| Compound | Space group | System | Method | Calculated largest spacing between adjacent energy levels near the Fermi level [eV] | Calculated energy separation between the highest filled and lowest empty states [eV] |
|---|---|---|---|---|---|
| Ga3ScAl2N6 | P31m | neutral N vacancy (next to 1 Al and 3 Ga), 36-atom cell | DFT (PBE) | 2.113 | 0.000 |
| Pb4S2SeTe | R3m | neutral Se-on-Te antisite, 32-atom cell | HSEsol | 0.738 | 0.738 |